TaS₂Cl₂ (C2/m, no. 12) / r2SCAN+rVV10 / density 4.88 g/cm³ / cohesive energy 4.66 eV/atom
Ag₂CdIn₂S₅ (P2₁, no. 4) / r2SCAN meta-GGA / electronic permittivity by r2SCAN 6.28